Computed values

r2SCAN+rVV10//rev-vdW-DF2 gives the SiCl$_3$ adsorbate on the Si termination of TiSi(210) (axis convention b < c < a) (remark: the same calculation in rev-vdW-DF2 missed its lab check) an energy of formation from HCl(g), SiH$_4$(g) and H$_2$(g) of -3.98 eV. DFT-r2SCAN predicts that O interstitial in amorphous In-Zn-O (In:Zn = 2:1) (at a site where it rests at charge 0 as a peroxide ion, with O bonded to In at 2.22 Å, In at 2.25 Å, and O bonded to In at 2.22 Å, In at 2.31 Å, Zn at 2.40 Å, Fermi level at the conduction band minimum, against ½O2) (remark: a learned potential made the glass; not checked against measurements, and a related check on crystals missed; a single hole may be bound too weakly; one site in one model) has a formation energy at charge -1 of 0.33 eV. RPBE//rev-vdW-DF2 predicts that CCCC on the Al/Rh-terminated (110) surface of RhAl (remark: the same calculation in rev-vdW-DF2 missed its lab check) has a formation energy ΔE$_f$ with respect to gaseous CH$_4$ and H$_2$ of 9.16 eV. RPBE//rev-vdW-DF2 gives Mo((CH3)3CN)(N(CH3)2) adsorbed on Mo(110) (remark: the same calculation in rev-vdW-DF2 missed its lab check) a reaction energy to form it from solid molybdenum and gaseous CH$_4$, NH$_3$ and H$_2$ of 5.71 eV. r2SCAN+rVV10//rev-vdW-DF2 predicts that CH$_3$C(C)CH$_3$* on Si-terminated TaSi$_2$(10-12) (remark: the same calculation in rev-vdW-DF2 missed its lab check) has a formation energy ΔE$_f$ with respect to gaseous CH$_4$ and H$_2$ of 3.31 eV. rev-vdW-DF2 predicts that SiCl* on Si-terminated NiSi$_2$(111) (remark: this method missed its lab check) has an energy of formation from SiH$_4$(g), HCl(g) and H$_2$(g) of -0.87 eV. r2SCAN+rVV10//rev-vdW-DF2 gives surface-bound SiH$_3$SiHSiH$_3$ on (10-11)-oriented hexagonal MoSi$_2$ with silicon termination (remark: the same calculation in rev-vdW-DF2 missed its lab check; some starts fell apart, so it may be short-lived) a formation energy ΔE$_f$ with respect to gaseous SiH$_4$ and H$_2$ of -1.14 eV. optB88-vdW//rev-vdW-DF2 gives Mo(HN(CH3)2)(N(CH3)2)3N adsorbed on Mo/N-terminated β-Mo2N(001) (remark: the same calculation in rev-vdW-DF2 missed its lab check; some starts fell apart, so it may be short-lived) a reaction energy to form it from solid molybdenum and gaseous CH$_4$, NH$_3$ and H$_2$ of 3.99 eV. r2SCAN+rVV10//rev-vdW-DF2 predicts that Hf(NH)Br$_2$ on the Hf/N-terminated (100) surface of HfN (remark: the same calculation in rev-vdW-DF2 missed its lab check) has a reaction energy to form it from solid hafnium and gaseous HBr, NH$_3$ and H$_2$ of -6.56 eV. r2SCAN+rVV10//rev-vdW-DF2 gives CNH adsorbed on Si-terminated PtSi(011) (axes b < a < c) (remark: the same calculation in rev-vdW-DF2 missed its lab check) an energy of formation from CH$_4$(g), NH$_3$(g) and H$_2$(g) of 2.91 eV. RPBE//rev-vdW-DF2 predicts that CHCO adsorbed on Ir(111) (remark: the same calculation in rev-vdW-DF2 missed its lab check) has an energy of formation from CH$_4$(g), H$_2$O(g) and H$_2$(g) of 3.11 eV. optB88-vdW//rev-vdW-DF2 predicts that SiFI2 adsorbed on Si-terminated tetragonal WSi2(112) (remark: the same calculation in rev-vdW-DF2 missed its lab check; the surface itself rearranges; some starts fell apart, so it may be short-lived) has an E$_f$ (vs. HF(g), SiH$_4$(g), HI(g), H$_2$(g)) of -4.02 eV. DFT-HSE06 gives amorphous In-Ga-O (In:Ga = 1:1) containing one interstitial N$_2$ molecule (relative to N$_2$ gas with E$_F$ at the conduction band minimum, for a void-adjacent site whose q = 0 configuration is N$_2$ bound end-on to In at 2.50 Å, distal N not metal-bound) (remark: a learned potential made the glass; not checked against measurements; without dispersion; one site in one model) a formation energy at charge 0 of 1.58 eV. DFT-r2SCAN predicts that the N_O defect in a-In-Ga-Zn-O with a cation ratio of In:Ga:Zn = 2:3:1 (at an O site originally bonded to Ga at 1.86 Å, In at 2.05 Å, Ga at 2.23 Å, Fermi level at the conduction band minimum, against ½N2 and ½O2) (remark: a learned potential made the glass; not checked against measurements, and a related check on crystals missed; a single hole may be bound too weakly; one site in one model; may include the glass's own relaxation) has a formation energy at charge 0 of 4.45 eV. rev-vdW-DF2 gives Ta(CH3CH(CH2)CH3)Br4 adsorbed on Al-terminated Al3Ta(110) (remark: this method missed its lab check) a reaction energy to form it from solid tantalum and gaseous HBr, CH$_4$ and H$_2$ of -2.50 eV. r2SCAN+rVV10//rev-vdW-DF2 gives Rh(Me-amd)(CO) adsorbed on Rh(111) (Me-amd: N,N'-dimethylacetamidinate) (remark: the same calculation in rev-vdW-DF2 missed its lab check; the slab's lower magnetic state isn't used) an E$_{form}$ (ref. Rh(s), CH$_4$(g), NH$_3$(g), H$_2$O(g), H$_2$(g)) of 4.98 eV. optB88-vdW//rev-vdW-DF2 gives RuO(chd) adsorbed on Ru(0001) (chd: 1,3-cyclohexadiene) (remark: the same calculation in rev-vdW-DF2 missed its lab check) a reaction energy to form it from solid ruthenium and gaseous CH$_4$, H$_2$O and H$_2$ of 5.10 eV. DFT-HSE06 predicts that the F_O defect in a-In-Ga-Zn-O with a cation ratio of In:Ga:Zn = 1:2:1 (O site, pre-defect bonds to Ga of 1.88/1.93/1.98 Å, E$_F$ = E$_C$, vs. ½F$_2$ and ½O$_2$) (remark: a learned potential made the glass; not checked against measurements; one site in one model) has a formation energy at charge +1 of -0.84 eV. DFT-r2SCAN predicts that interstitial hydrogen near the interface between amorphous HfO$_2$ and the underlying amorphous SiO$_2$ (d = 2.1 Å into a-SiO$_2$ from interface 1, configuration 1 O at q = +1 and 1 Hf + 1 Si at q = -1, E$_F$ − E$_V$(a-HfO$_2$) = 0, H$_2$-molecule chemical potential) (remark: one site in one model; not converged with the cell's size; its depth differs with its charge; not checked against measurements) has a formation energy of the defect with charge q = -1 of 3.44 eV. RPBE//rev-vdW-DF2 gives CH3C(C)N adsorbed on Co(0001) (remark: the same calculation in rev-vdW-DF2 missed its lab check) an energy of formation from CH$_4$(g), NH$_3$(g) and H$_2$(g) of 4.85 eV. DD-PBE0 gives the Cl_O defect in a-In-Ga-Zn-O with a cation ratio of In:Ga:Zn = 3:2:1 (O site with Ga–O = 1.84 Å and In–O = 2.08, 2.11 Å before defect formation, E$_F$ = E$_{CBM}$, chemical potentials from ½Cl$_2$ and ½O$_2$) (remark: a learned potential made the glass; not checked against measurements; one site in one model; the ion has left its site, so it's more like an interstitial near a neutral vacancy) a formation energy at charge -1 of 3.77 eV. DFT-HSE06 predicts that a peroxide defect formed by hole self-trapping (charge state +2) in amorphous In-Ga-Zn-O (In:Ga:Zn = 1:3:6) (on atoms within a few Å of an O site at the top of the valence band, originally bonded to Zn at 1.96 Å, Zn at 1.96 Å, Zn at 2.02 Å, Zn at 2.04 Å, Fermi level at the conduction band minimum, against the perfect film) (remark: a learned potential made the glass; not checked against measurements, and a related check on crystals missed; one site in one model) has a formation energy at charge +2 of 3.41 eV. DFT-HSE06 gives N on O's site in amorphous In2O3 (at an O site originally bonded to In at 2.12 Å, In at 2.15 Å, In at 2.17 Å, In at 2.47 Å, Fermi level at the conduction band minimum, against ½N2 and ½O2) (remark: a learned potential made the glass; not checked against measurements, and a related check on crystals missed; one site in one model) a formation energy at charge -1 of 4.17 eV. r2SCAN+rVV10//rev-vdW-DF2 gives a cyclo[C(CHCH$_2$)CHCHCHCH] adsorbate on Ni-terminated Ni$_2$Si(100) in the δ phase (setting with b < a < c) (remark: the same calculation in rev-vdW-DF2 missed its lab check) a formation energy ΔE$_f$ with respect to gaseous CH$_4$ and H$_2$ of 6.85 eV.